hybrid DFT (HSE06) gives a zirconium–scandium defect pair (Zr<sub>Hf</sub>–Sc<sub>Hf</sub>) in monoclinic HfO<sub>2</sub> (charge +1, spin 1, about C1 symmetry, nucleus: Hf with 7 O at 2.04 to 2.24 Å, 2.16 Å from the atom with the most spin) (remark: the isotropic part lacks core polarization) an A<sub>iso</sub>(¹⁷⁷Hf) of -8.94 MHz and an axial part (A∥ − A<sub>iso</sub>)/2 of the ¹⁷⁷Hf hyperfine tensor of -0.41 MHz.